Compound & Space group & System & Theory & Result \\
\hline
cubic BaSrMgMoO$_6$ & #216 & external pressure of 5 GPa & GGA-PBEsol & lowest optical phonon at the zone centre (negative if imaginary) -68.05 cm⁻¹; mean electronic relative permittivity 4.972; long-wavelength refractive index (mean over directions) 2.230; birefringence (extraordinary less ordinary index) 0.000 \\
monoclinic Pb$_6$SSe$_5$ & #12 & -1% (100) biaxial strain & r2SCAN meta-GGA & lowest optical phonon at the zone centre (negative if imaginary) 17.98 cm⁻¹ \\
orthorhombic NbTi$_2$Mo$_3$ & #38 & - & PET-OMAD-S (machine-learned potential) & lowest optical phonon at the zone centre (negative if imaginary) 117.2 cm⁻¹ \\
rhombohedral Na$_2$TiTeO$_6$ & #146 & - & MACE-MPA-0 (machine-learned potential) & lowest optical phonon at the zone centre (negative if imaginary) 138.6 cm⁻¹ \\